Computed values

| compound | case | functional | remark | result |
|---|---|---|---|---|
| the aqueous cleavage of the Si-O bond of Si(OSiH3)2(CH3)-OSiH3 (a cluster model of a low-k organosilicate) by water (helped by NH4⁺) | 3 further explicit waters, etchant at 1 mol/L, associative path | r2SCAN-D4/SMD//B3LYP-D4 | this method missed its lab check | complexation free energy at 25 °C (reactant complex minus separated reactants) 31.0 kJ/mol; relative Gibbs free energy of TS1 (Si-O bond forming and 2 H transfers, 25 °C, separated reactants set to zero) 104.5 kJ/mol; Gibbs free energy of the intermediate (adduct) relative to the separated reactants at 25 °C 94.4 kJ/mol; Gibbs free energy of the product complex relative to the separated reactants at 25 °C 35.0 kJ/mol |
| aqueous cleavage of the Sn-O bond of Sn(OH)3-OSi(OH)3 (a cluster model of a silicate of Sn) by acid hydrolysis with H3O⁺ | explicit solvation by 3 extra waters, 1 molar etchant, hydrolytic mechanism | ωB97M-V/C-PCM//B3LYP-D4 | this method missed its lab check; includes the metal's uptake of water; the metal may hold too few waters; forms with a further bridge, which can be much lower, were left out | complexation free energy at 25 °C (reactant complex minus separated reactants) -51.8 kJ/mol; relative Gibbs free energy of the Sn–O cleavage TS at 25 °C (separated reactants = 0) 5.9 kJ/mol; Gibbs free energy of the product complex relative to the separated reactants at 25 °C -3.4 kJ/mol |